* tetragonal MnFeAu₄Ga₂ (#123): r2SCAN meta-GGA magnetization M 0.95 μ_B/atom
* MoCo5 (Cmmm), -1.5% biaxial strain in the (100) plane: r2SCAN meta-GGA magnetization M 1.08 μ_B/atom
* monoclinic Tl₄RuO₄ (#12): HSE06 hybrid DFT magnetization M 0.22 μ_B/atom
* monoclinic HfZrV₂Se₈ (#10), at 1 GPa: rev-vdW-DF2 magnetization M 0.18 μ_B/atom